With MACE-MPA-0 (machine-learned potential), we obtain for Ca2Cu2PAs (P-6m2) (-1.6% uniaxial strain along [1-100]) a volume of 19.4 Å³/atom.

Calculations on NbRhNi2 (#123) with SevenNet-l3i5 (machine-learned potential) yield a volume of 13.5 Å³/atom.

With DFT-PBEsol, we obtain for Sr8N4Se (#216) a volume of 27.5 Å³/atom.

With PET-OMat-S (machine-learned potential), we obtain for TaTiSiC3 (P3m1) a volume of 12.7 Å³/atom.